{"formula": "dissociation of adsorbed CH₂CO into adsorbed CHCO and H on Ni(111)", "xc": "RPBE//rev-vdW-DF2", "energy barrier for the surface reaction from the adsorbed initial state [eV]": 0.49, "apparent activation barrier, referenced to the gas-phase reactant [eV]": 0.09}
{"formula": "2×1-reconstructed Si(001) with unrebonded SB steps, otherwise H-terminated", "case": "reaction Ge2H6(g) → Ge2H5* + H* (dissociative adsorption) at two neighbouring atoms of a step's edge (bare Si and bare Si), surface supercell of 4.73 nm²", "xc": "transition-state theory on HSE06-D3(BJ)//r2SCAN+rVV10", "remark": "r2SCAN+rVV10 missed its lab check on barriers; a barrierless path may exist; a spin crossing wasn't calculated", "log10 of the reaction rate per free site in s⁻¹ from the gas at 1 Torr and 600 °C": 3.9, "log10 of the reaction rate per free site in s⁻¹ from the gas at 1 Torr and 800 °C": 3.6, "log10 of the reaction rate per free site in s⁻¹ from the gas at 1 Torr and 1000 °C": 3.4, "log10 k (s⁻¹) for barrier crossing from the adsorbed state, 400 °C": 11.8, "log10 k (s⁻¹) for barrier crossing from the adsorbed state, 600 °C": 11.9, "log10 k (s⁻¹) for barrier crossing from the adsorbed state, 800 °C": 12.0}
{"formula": "(101̄0) face of beta-Si₃N₄, initially pristine, after chlorine adsorption to a coverage of 4.5 atoms per nm²", "case": "reaction 1/2 Cl2(g) → Cl(surface), cell area 1.32 nm²", "xc": "rev-vdW-DF2//r2SCAN+rVV10", "remark": "not checked against measurements; a rebuilt layer, which a real surface needn't reach", "coverage-averaged reaction energy, 0 → this coverage [eV]": -2.49, "mean ΔE_rxn from 3.0 nm⁻² up to this coverage [eV]": -1.39}
{"formula": "isolated ruthenium adatom on the clean (0001) face of alpha-phase Al₂O₃", "xc": "transition-state theory on rev-vdW-DF2 with r2SCAN+rVV10's prefactor", "remark": "the same calculation in r2SCAN+rVV10 missed its lab check on barriers; functionals disagree on its spin", "Γ_hop per path in the easiest direction at 25 °C [s⁻¹]": 50000, "Γ_hop per path in the easiest direction at 100 °C [s⁻¹]": 1.7e+06, "Γ_hop per path in the easiest direction at 250 °C [s⁻¹]": 1e+08, "Γ_hop per path in the easiest direction at 400 °C [s⁻¹]": 9.5e+08}
{"formula": "Ru", "sg": "P63/mmc", "case": "(10-15) surface, outer planes as cut: Ru/Ru/Ru/Ru at depths of 0.0/0.7/0.8/1.5 Å", "xc": "RPBE//rev-vdW-DF2", "remark": "not checked against measurements", "WF [eV]": 4.43, "experimental value": "Ru (hexagonal close packed, P63/mmc): work function = 4.71 eV"}
{"formula": "polar Pca2₁ phase of Hf₀.₅Zr₀.₅O₂ with 6.25 cat.% Al and compensating vacancies on 1.56% of O sites", "case": "(001) thin film, in-plane biaxial strain -1%, one Hf₁₅Zr₁₅Al₂O₆₃ quasirandom supercell, homogeneous ferroelectric switching along the Pbcm path in which O²⁻ penetrates the cation planes", "xc": "r2SCAN+rVV10", "remark": "this method missed its lab check; real films switch at far lower fields", "theoretical intrinsic coercivity from the steepest slope of the polarization-reversal path, forward [MV/cm]": 17.4, "ideal coercive field from the steepest point of the switching energy profile, backward [MV/cm]": 13.8}
{"formula": "molybdenum cluster (n = 3) on a monolayer MoTe₂ support", "case": "most stable structure located, not reacted with the substrate", "xc": "rev-vdW-DF2", "remark": "the same calculation in r2SCAN+rVV10 missed its lab check; an atom lies within the surface; includes the cost of raising sunken adatoms to the surface; rests on an intact structure that is metastable against reacting with the surface; the flat form isn't level", "single-atom removal energy, referenced to an isolated adatom on the surface [eV]": 0.14}
{"formula": "gas-phase EI fragmentation CoHCl + e⁻ → [CoCl]⁺ + H + 2e⁻", "xc": "B2GP-PLYP-D3(BJ)//ωB97X-D3(BJ)", "remark": "not checked against measurements", "thermochemical onset at 0 K [eV]": 11.32}
{"formula": "gaseous Te(SiMe3)Cl", "case": "name: chloro(trimethylsilyl)tellurium", "xc": "binary-encounter-Bethe (BEB) theory on Hartree-Fock orbitals with an ωB97M-V threshold", "remark": "not checked against measurements", "total electron-impact ionization cross section Q_ion(70 eV) [Å²]": 20.0, "total electron-impact ionization cross section Q_ion(100 eV) [Å²]": 18.9, "total electron-impact ionization cross section Q_ion(200 eV) [Å²]": 14.3, "total electron-impact ionization cross section Q_ion(500 eV) [Å²]": 8.12, "total electron-impact ionization cross section Q_ion(1000 eV) [Å²]": 4.84}
{"formula": "N/Mo(111) adlayer system with atomic N", "case": "A = 1.2 nm²", "xc": "optB88-vdW//rev-vdW-DF2", "average formation energy per adsorbate with respect to N₂ gas, 0.8 adsorbates/nm² [eV]": -1.52, "average formation energy per adsorbate with respect to N₂ gas, 5.8 adsorbates/nm² [eV]": -1.57}
{"formula": "AlRh", "sg": "Pm3̄m", "case": "cleavage on the (100) plane, cleaved between atomic layers 1.49 Å apart, one surface Al-terminated and the other Rh-terminated", "xc": "r2SCAN", "remark": "r2SCAN probably overstates the clean faces' magnetism", "unrelaxed E_sep (opening δ = 0.15 Å) [J m-2]": 0.160, "unrelaxed E_sep (opening δ = 0.3 Å) [J m-2]": 0.540, "unrelaxed E_sep (opening δ = 0.45 Å) [J m-2]": 1.007, "unrelaxed E_sep (opening δ = 0.6 Å) [J m-2]": 1.512, "unrelaxed E_sep (opening δ = 0.66 Å) [J m-2]": 1.717, "unrelaxed E_sep (opening δ = 0.8 Å) [J m-2]": 2.194}
{"formula": "the reaction CO* → C* + O* on Rh(211) precovered with 7.5 O per nm²", "case": "1.07 nm² cell", "xc": "rev-vdW-DF2", "remark": "not checked against measurements; the layer rearranges into a higher form than its reference, and a lower one may exist", "reaction energy at infinite separation of the adsorbed species [eV]": 1.40}